Q: What does DFT-r2SCAN give for RbC4O4N3H2 [P21/c]?
A: The elongation of the Wulff shape is 1.24, the flatness of the Wulff polyhedron is 2.74, the area fraction of the dominant facet family in the Wulff shape is 45 %, the mean specific surface energy of the Wulff polyhedron is 0.13 J m-2 and the formation energy of a 5 nm nanoparticle is -0.696 eV per atom.

Task: estimate the DFT-r2SCAN result for the V_{O}^{0} defect in rubidium lanthanum tungstate [C2/m] (O-rich).
Answer: defect formation energy 5.15 eV

Task: estimate the RPBE result for Ir2YZr3 (0 1 0) [Pmc21].
Answer: energy of hydrogen adsorption with the revised Perdew–Burke–Ernzerhof (RPBE) functional -0.78 eV

Q: What does r2SCAN+rVV10 give for the (10-2) surface of P4O8 [C2/c]?
A: The surface energy σ is 0.17 J m-2.

Q: What does DFT-r2SCAN give for BeCo2Si [P4/mmm]?
A: The enthalpy of formation is -0.41 eV per atom.

Q: What does DFT-r2SCAN give for the (112) surface of SrPd2Zn2 [I4/mmm]?
A: The WF is 3.49 eV.

Q: What does r2SCAN+rVV10 give for S6Sb3Y [P21/m]?
A: The crystal density is 4.40 g/cm3, the energy above the convex hull of competing phases is 4 meV atom⁻¹ and the E_coh is 3.94 eV per atom.

Task: estimate the DFT-r2SCAN result for Au2F8Sr [I422].
Answer: computed bandgap 2.74 eV

Task: estimate the RPBE result for GaMg6Sn2 [Immm].
Answer: energy of hydrogen adsorption with the revised Perdew–Burke–Ernzerhof (RPBE) functional -0.07 eV

Task: estimate the DFT-r2SCAN result for CrFeP (2 1 0) [Pnma].
Answer: meta-GGA (r2SCAN) adsorption energy for *H -0.881 eV

Task: estimate the DFT-r2SCAN result for the (041) surface of Co5Ni7 [Cmmm].
Answer: surface energy σ 2.45 J m-2

Task: estimate the DFT-r2SCAN result for the (0001) surface of Ca2Al7 [R-3m].
Answer: surface energy σ 0.85 J m-2

Q: What does DFT-r2SCAN give for CrGaO3 [R-3]?
A: The computed bandgap is 3.15 eV.

Q: What does DFT-r2SCAN give for Fe9Mn3Rh (0 1 0) [P1]?
A: The surface energy σ is 2.29 J m-2.

Task: estimate the DFT-r2SCAN result for Ba3ScN3 [P63/m].
Answer: crystal density 4.78 g/cm3, energy above the convex hull of competing phases 298 meV atom⁻¹ and E_coh 4.28 eV per atom

Q: What does r2SCAN+rVV10 give for C6F12Te2 [P21/c]?
A: The magnetic moment is 0.00 μB per atom.

Task: estimate the DFT-r2SCAN result for Au10Hf7 [Cmce].
Answer: V/N 18.9 Å³/atom

Task: estimate the DFT-r2SCAN result for Ga3Ti2Zr3 (21-30) [P63/mcm].
Answer: WF 4.05 eV

Q: What does DFT-r2SCAN give for cubic Laves phase lanthanum dialuminide [Fd-3m]?
A: The r2SCAN electron-phonon resistivity at 300 K in the lowest-resistivity direction is 50.14 μΩ-cm, the resistivity ratio of the least conductive to the most conductive direction at the r2SCAN level is 1.00, the ρph(77 K) from Ziman's formula with r2SCAN is 8.04 μΩ-cm, the r2SCAN phonon-limited TCR at 300 K is 0.363 % per K, the r2SCAN Drude scattering time τ at 300 K is 6.9 fs and the plasma energy ħω_p (r2SCAN) is 3.77 eV.

Task: estimate the DFT-HSE06 result for NTe3Y3 [P21/c].
Answer: computed min. direct gap 1.88 eV and computed band gap with SOC 1.65 eV

Q: What does the study of a defect in DD-RSH-CAM (with r2SCAN+rVV10's lattice and size correction) give for the Zn_{i} defect in tritin tetroxide [P21/c]?
A: The donor level below the CBM (DD-RSH-CAM) is 1.05 eV, the DD-RSH-CAM acceptor transition level of the defect relative to the valence band maximum is 2.72 eV and the DD-RSH-CAM energy separation between the deepest defect level and the nearer of the VBM and CBM is 1.05 eV.

Task: estimate the DFT-HSE06 result for tristrontium tungstate [R-3].
Answer: V/N 15.9 Å³/atom

Task: estimate the r2SCAN+rVV10 result for TbBiCl6 [Amm2] (remark: 4f moments left out).
Answer: magnetic moment 0.00 μB per atom

Task: estimate the the Bethe-Salpeter equation (on r2SCAN's bands) result for ordered PbHf0.5Ti0.5O3 [I4mm].
Answer: BSE binding energy of the lowest singlet exciton 0.308 eV, E(first bright exciton) − E(S1) 186 meV and singlet–triplet energy gap ΔEST 15.5 meV